Relaxed structures from a DFT study of atomic Cl adsorbed on Si-terminated IrSi(011) (axes b < a < c) precovered with 7.6 Si per nm²

They can include metastable forms and reference structures, such as a clean host or a free molecule. Learned potentials proposed many of the starting structures, and made any amorphous part.

A slab (ClIr48Si60), relaxed in rev-vdW-DF2 with the first 48 atoms held:
109
Lattice="13.176 0 0 -5.5698 11.9409 0 0 0 25" pbc="T T F"
Si 6.923 2.416 6
Si -0.296 2.818 6
Si 2.237 5.401 6
Si 8.194 5.803 6
Si -2.449 8.386 6
Si 3.507 8.788 6
Si 6.04 11.371 6
Si -1.179 11.774 6
Ir 0.398 0.6 6.788
Ir 4.62 2.107 6.788
Ir 8.888 3.585 6.788
Ir -0.066 5.092 6.788
Ir 4.201 6.571 6.788
Ir 8.423 8.078 6.788
Ir -0.485 9.556 6.788
Ir 3.737 11.063 6.788
Ir 6.696 0.194 7.05
Ir 10.963 1.672 7.05
Ir 2.009 3.179 7.05
Ir 6.277 4.657 7.05
Ir -2.677 6.164 7.05
Ir 1.59 7.643 7.05
Ir 5.812 9.15 7.05
Ir -3.096 10.628 7.05
Si 2.703 0.961 7.837
Si 8.66 1.364 7.837
Si 11.193 3.947 7.837
Si 3.973 4.349 7.837
Si 6.506 6.932 7.837
Si -0.713 7.334 7.837
Si 1.82 9.917 7.837
Si 7.777 10.319 7.837
Si 12.434 0.724 8.916
Si 5.215 1.126 8.916
Si 7.747 3.709 8.916
Si 0.528 4.111 8.916
Si 3.061 6.694 8.916
Si 9.018 7.096 8.916
Si -1.625 9.68 8.916
Si 4.331 10.082 8.916
Ir 10.131 0.415 9.704
Ir 1.222 1.894 9.704
Ir 5.444 3.401 9.704
Ir 9.712 4.879 9.704
Ir 0.758 6.386 9.704
Ir 5.025 7.864 9.704
Ir -3.929 9.371 9.704
Ir 0.339 10.849 9.704
Ir 2.852 4.509 9.937
Ir 7.537 1.514 9.956
Ir -1.376 2.993 10.03
Ir 7.118 5.975 10.019
Ir -1.84 7.487 9.966
Ir 2.425 8.955 10.028
Ir 6.653 10.467 9.964
Ir -2.271 11.936 10.032
Si 3.531 2.295 10.721
Si 9.513 2.651 10.718
Si 4.841 5.631 10.693
Si 7.322 8.268 10.748
Si 0.14 8.616 10.723
Si 2.637 11.252 10.73
Si -1.168 5.282 10.758
Si -4.552 11.6 10.764
Si 0.095 2.022 11.841
Si 6.044 2.484 11.829
Si 8.58 5.011 11.821
Si 1.338 5.488 11.825
Si 3.888 7.988 11.799
Si -3.338 8.495 11.847
Si -0.839 10.968 11.813
Si 5.166 11.425 11.808
Ir 6.734 0.232 12.55
Ir 2.093 3.26 12.482
Ir -2.625 6.226 12.607
Ir 5.872 9.234 12.625
Ir 10.974 1.709 12.764
Ir 6.321 4.693 12.844
Ir 3.654 5.726 12.771
Ir -1.061 8.71 12.824
Ir 4.082 1.235 12.89
Ir 8.341 2.713 12.85
Ir -0.576 4.226 12.914
Ir 7.903 7.233 12.907
Ir 1.603 7.679 12.863
Ir 3.199 10.174 12.88
Ir -3.092 10.692 12.941
Ir 7.465 11.752 12.895
Si 10.291 3.982 13.591
Si 5.587 6.951 13.559
Si 0.888 9.964 13.58
Si 1.767 1.104 13.71
Si 4.429 3.469 13.697
Si -0.264 6.451 13.749
Si 8.184 9.474 13.72
Si 9.086 0.445 13.769
Si 5.396 0.176 14.644
Si 0.848 3.197 14.638
Si 4.408 8.991 14.64
Si 11.519 0.544 14.727
Si 9.205 6.168 14.676
Si 7.548 4.018 14.798
Si 2.857 6.961 14.773
Si -1.824 9.952 14.831
Si 7.422 1.49 15.009
Si 2.809 4.494 14.954
Si -1.906 7.429 15.042
Si 6.417 10.167 15.09
Cl 11.771 1.554 16.539

A slab (ClIr48Si60), relaxed in rev-vdW-DF2 with the first 48 atoms held:
109
Lattice="13.176 0 0 -5.5698 11.9409 0 0 0 25" pbc="T T F"
Si 6.923 2.416 6
Si -0.296 2.818 6
Si 2.237 5.401 6
Si 8.194 5.803 6
Si -2.449 8.386 6
Si 3.507 8.788 6
Si 6.04 11.371 6
Si -1.179 11.774 6
Ir 0.398 0.6 6.788
Ir 4.62 2.107 6.788
Ir 8.888 3.585 6.788
Ir -0.066 5.092 6.788
Ir 4.201 6.571 6.788
Ir 8.423 8.078 6.788
Ir -0.485 9.556 6.788
Ir 3.737 11.063 6.788
Ir 6.696 0.194 7.05
Ir 10.963 1.672 7.05
Ir 2.009 3.179 7.05
Ir 6.277 4.657 7.05
Ir -2.677 6.164 7.05
Ir 1.59 7.643 7.05
Ir 5.812 9.15 7.05
Ir -3.096 10.628 7.05
Si 2.703 0.961 7.837
Si 8.66 1.364 7.837
Si 11.193 3.947 7.837
Si 3.973 4.349 7.837
Si 6.506 6.932 7.837
Si -0.713 7.334 7.837
Si 1.82 9.917 7.837
Si 7.777 10.319 7.837
Si 12.434 0.724 8.916
Si 5.215 1.126 8.916
Si 7.747 3.709 8.916
Si 0.528 4.111 8.916
Si 3.061 6.694 8.916
Si 9.018 7.096 8.916
Si -1.625 9.68 8.916
Si 4.331 10.082 8.916
Ir 10.131 0.415 9.704
Ir 1.222 1.894 9.704
Ir 5.444 3.401 9.704
Ir 9.712 4.879 9.704
Ir 0.758 6.386 9.704
Ir 5.025 7.864 9.704
Ir -3.929 9.371 9.704
Ir 0.339 10.849 9.704
Ir -1.835 7.494 9.935
Ir 3.309 0 10.027
Ir 7.536 1.512 9.966
Ir -1.387 2.981 10.033
Ir 2.85 4.5 9.955
Ir 7.114 5.978 10.032
Ir 2.433 8.962 10.022
Ir 6.649 10.473 9.964
Si 3.521 2.297 10.73
Si -1.155 5.281 10.72
Si 4.826 5.636 10.722
Si 0.155 8.616 10.693
Si 2.634 11.256 10.749
Si -4.546 11.602 10.723
Si 9.509 2.645 10.764
Si 7.322 8.269 10.756
Si 0.045 2.013 11.813
Si 6.05 2.474 11.81
Si 8.584 5.007 11.84
Si 1.36 5.471 11.828
Si 3.895 7.996 11.821
Si -3.346 8.475 11.825
Si -0.794 10.977 11.8
Si 5.153 11.483 11.848
Ir 2.048 3.221 12.548
Ir -2.594 6.246 12.48
Ir 6.756 0.281 12.63
Ir 5.865 9.213 12.601
Ir 6.287 4.696 12.773
Ir 1.634 7.679 12.844
Ir -1.03 8.713 12.772
Ir 7.431 11.699 12.826
Ir 4.083 1.225 12.882
Ir 10.969 1.737 12.941
Ir 8.35 2.799 12.895
Ir -0.605 4.221 12.889
Ir 3.656 5.704 12.854
Ir 7.913 7.213 12.911
Ir 3.217 10.219 12.905
Ir -3.08 10.667 12.861
Si 1.773 1.012 13.579
Si 5.605 6.973 13.601
Si 0.9 9.938 13.56
Si 9.069 0.52 13.721
Si 10.257 4.093 13.709
Si -0.257 6.455 13.698
Si 8.229 9.437 13.749
Si 4.399 3.435 13.77
Si 5.29 0.041 14.645
Si 0.705 3.158 14.641
Si 9.338 6.186 14.635
Si 6.842 3.53 14.73
Si 4.519 9.15 14.674
Si 12.231 0.997 14.835
Si 2.85 7.003 14.805
Si -1.826 9.95 14.771
Si -1.878 7.484 14.949
Si 2.726 4.473 14.998
Si 6.58 10.416 15.03
Si 7.303 1.212 15.096
Cl 7.099 4.542 16.54

A slab (ClIr48Si60), relaxed in rev-vdW-DF2 with the first 48 atoms held:
109
Lattice="13.176 0 0 -5.5698 11.9409 0 0 0 25" pbc="T T F"
Si 6.923 2.416 6
Si -0.296 2.818 6
Si 2.237 5.401 6
Si 8.194 5.803 6
Si -2.449 8.386 6
Si 3.507 8.788 6
Si 6.04 11.371 6
Si -1.179 11.774 6
Ir 0.398 0.6 6.788
Ir 4.62 2.107 6.788
Ir 8.888 3.585 6.788
Ir -0.066 5.092 6.788
Ir 4.201 6.571 6.788
Ir 8.423 8.078 6.788
Ir -0.485 9.556 6.788
Ir 3.737 11.063 6.788
Ir 6.696 0.194 7.05
Ir 10.963 1.672 7.05
Ir 2.009 3.179 7.05
Ir 6.277 4.657 7.05
Ir -2.677 6.164 7.05
Ir 1.59 7.643 7.05
Ir 5.812 9.15 7.05
Ir -3.096 10.628 7.05
Si 2.703 0.961 7.837
Si 8.66 1.364 7.837
Si 11.193 3.947 7.837
Si 3.973 4.349 7.837
Si 6.506 6.932 7.837
Si -0.713 7.334 7.837
Si 1.82 9.917 7.837
Si 7.777 10.319 7.837
Si 12.434 0.724 8.916
Si 5.215 1.126 8.916
Si 7.747 3.709 8.916
Si 0.528 4.111 8.916
Si 3.061 6.694 8.916
Si 9.018 7.096 8.916
Si -1.625 9.68 8.916
Si 4.331 10.082 8.916
Ir 10.131 0.415 9.704
Ir 1.222 1.894 9.704
Ir 5.444 3.401 9.704
Ir 9.712 4.879 9.704
Ir 0.758 6.386 9.704
Ir 5.025 7.864 9.704
Ir -3.929 9.371 9.704
Ir 0.339 10.849 9.704
Ir 2.834 4.487 9.924
Ir 7.539 1.525 9.951
Ir -1.38 2.983 10.033
Ir 7.09 5.961 10.033
Ir -1.837 7.489 9.954
Ir 2.428 8.959 10.033
Ir 6.649 10.467 9.968
Ir -2.264 11.933 10.026
Si 3.53 2.298 10.707
Si 9.515 2.647 10.733
Si -1.154 5.285 10.727
Si 7.325 8.255 10.731
Si 0.15 8.607 10.727
Si 2.638 11.262 10.699
Si -4.545 11.594 10.73
Si 4.782 5.621 10.799
Si 0.057 1.999 11.806
Si 6.035 2.495 11.821
Si 8.547 4.989 11.809
Si 1.395 5.49 11.839
Si 3.881 7.978 11.804
Si -3.339 8.462 11.829
Si -0.825 10.936 11.8
Si 5.155 11.456 11.827
Ir 6.747 0.231 12.515
Ir 2.085 3.215 12.519
Ir -2.618 6.201 12.54
Ir 5.866 9.186 12.595
Ir 4.096 1.185 12.826
Ir 8.309 2.747 12.83
Ir -1.063 8.704 12.824
Ir 3.214 10.205 12.828
Ir 7.425 11.693 12.834
Ir 10.967 1.72 12.886
Ir -0.577 4.211 12.871
Ir 6.276 4.684 12.921
Ir 7.917 7.196 12.896
Ir 1.616 7.715 12.888
Ir -3.093 10.658 12.884
Ir 3.637 5.754 13.033
Si 1.792 0.998 13.576
Si 10.277 4.001 13.593
Si 5.634 6.981 13.559
Si 0.883 9.981 13.582
Si 9.084 0.478 13.714
Si -0.245 6.44 13.74
Si 8.202 9.436 13.728
Si 4.468 3.357 13.773
Si 5.407 0.148 14.622
Si 0.687 3.086 14.621
Si 4.577 9.351 14.64
Si 9.237 6.119 14.652
Si 3.08 7.41 14.714
Si 12.21 1.02 14.814
Si -1.868 9.95 14.831
Si 7.524 3.971 14.857
Si 2.725 4.297 14.868
Si 7.426 1.445 14.978
Si -1.919 7.416 14.98
Si 6.658 10.486 15.129
Cl 2.466 7.168 16.704

A slab (ClIr48Si60), relaxed in rev-vdW-DF2 with the first 48 atoms held:
109
Lattice="13.176 0 0 -5.5698 11.9409 0 0 0 25" pbc="T T F"
Si 6.923 2.416 6
Si -0.296 2.818 6
Si 2.237 5.401 6
Si 8.194 5.803 6
Si -2.449 8.386 6
Si 3.507 8.788 6
Si 6.04 11.371 6
Si -1.179 11.774 6
Ir 0.398 0.6 6.788
Ir 4.62 2.107 6.788
Ir 8.888 3.585 6.788
Ir -0.066 5.092 6.788
Ir 4.201 6.571 6.788
Ir 8.423 8.078 6.788
Ir -0.485 9.556 6.788
Ir 3.737 11.063 6.788
Ir 6.696 0.194 7.05
Ir 10.963 1.672 7.05
Ir 2.009 3.179 7.05
Ir 6.277 4.657 7.05
Ir -2.677 6.164 7.05
Ir 1.59 7.643 7.05
Ir 5.812 9.15 7.05
Ir -3.096 10.628 7.05
Si 2.703 0.961 7.837
Si 8.66 1.364 7.837
Si 11.193 3.947 7.837
Si 3.973 4.349 7.837
Si 6.506 6.932 7.837
Si -0.713 7.334 7.837
Si 1.82 9.917 7.837
Si 7.777 10.319 7.837
Si 12.434 0.724 8.916
Si 5.215 1.126 8.916
Si 7.747 3.709 8.916
Si 0.528 4.111 8.916
Si 3.061 6.694 8.916
Si 9.018 7.096 8.916
Si -1.625 9.68 8.916
Si 4.331 10.082 8.916
Ir 10.131 0.415 9.704
Ir 1.222 1.894 9.704
Ir 5.444 3.401 9.704
Ir 9.712 4.879 9.704
Ir 0.758 6.386 9.704
Ir 5.025 7.864 9.704
Ir -3.929 9.371 9.704
Ir 0.339 10.849 9.704
Ir 3.313 0.006 10.026
Ir 7.539 1.524 9.953
Ir -1.375 2.987 10.028
Ir 2.852 4.503 9.961
Ir 7.116 5.972 10.032
Ir -1.84 7.475 9.97
Ir 2.413 8.952 10.031
Ir 6.653 10.474 9.955
Si 3.522 2.298 10.738
Si 9.524 2.646 10.715
Si -1.181 5.281 10.742
Si 4.835 5.63 10.723
Si 7.33 8.271 10.726
Si 2.643 11.25 10.727
Si -4.54 11.605 10.723
Si 0.125 8.615 10.784
Si 0.082 2.015 11.815
Si 6.032 2.506 11.828
Si 8.594 5.013 11.813
Si 1.373 5.491 11.821
Si 3.868 7.987 11.808
Si -3.309 8.456 11.823
Si -0.794 10.977 11.828
Si 5.163 11.451 11.831
Ir 6.773 0.266 12.525
Ir 5.872 9.194 12.546
Ir 2.063 3.241 12.578
Ir -2.606 6.258 12.715
Ir 8.338 2.747 12.809
Ir 3.634 5.726 12.823
Ir -3.08 10.674 12.813
Ir 7.447 11.686 12.832
Ir 4.102 1.24 12.885
Ir 10.998 1.716 12.879
Ir -0.582 4.246 12.892
Ir 6.293 4.694 12.876
Ir 7.894 7.184 12.872
Ir 1.609 7.701 12.902
Ir 3.218 10.193 12.89
Ir -1.04 8.758 12.972
Si 1.787 1.015 13.595
Si 10.279 3.973 13.58
Si -0.27 6.476 13.642
Si 5.586 6.986 13.583
Si 9.108 0.484 13.717
Si 4.415 3.463 13.737
Si 0.921 10.029 13.659
Si 8.254 9.41 13.752
Si 5.468 0.203 14.639
Si 4.542 9.13 14.647
Si 0.734 3.164 14.662
Si 9.019 6.043 14.71
Si 12.228 1.01 14.824
Si 7.477 3.938 14.812
Si 2.875 6.98 14.818
Si -2.425 7.691 14.867
Si -1.951 10.175 14.894
Si 7.469 1.468 15.005
Si 2.779 4.45 15.027
Si 6.579 10.417 14.987
Cl -0.647 6.58 15.945
